Ga2TiF8 (C2/m)
functional: r2SCAN+U
hole mass (along b): 0.80 m_e
hole mass (at 26° from the normal to the ab plane): 2.3 m_e
hole mass (at 5° from [10−1]): 3.2 m_e

orthorhombic BaNiSi (Pnma, orthorhombic)
functional: r²SCAN
absorption of a small sphere in water (400 to 700 nm): 24 μm²/μm³
absorption of a small sphere in water (700 to 1350 nm): 7.9 μm²/μm³